Simulation summary

| crystal | space group | case | experiment | theory | result |
|---|---|---|---|---|---|
| Cu2ZnSiS4 | Pc | +1% uniaxial strain along [100] | unstrained Cu2ZnSiS4 (wurtz-stannite, Pmn21): smallest direct gap = 3.39 eV (single crystal, E perpendicular to c, extrapolated to 0 K, piezoreflectance) | HSE06 | calculated minimum vertical band gap 3.000 eV; strain energy per atom 0.761 meV atom⁻¹; uniaxial stress (tension positive) 1.338 GPa |
| Mg2ZnO3 | Cmcm | - | - | HSE06 | calculated minimum vertical band gap 4.482 eV |